Compound & Space group & Case & Theory & Result \\
\hline
SrPd2As2 & I4/mmm & - & r²SCAN & density of states within about 0.2 eV of the Fermi level 0.380 states/eV per atom \\
HgZnSe2 & P3m1 & strained +4.5% in shear between [11-20] and [1-100] & MACE-MPA-0+D3(BJ) (machine-learned potential) & energy relative to the unstrained cell 2.107 meV/atom; shear stress 0.586 GPa \\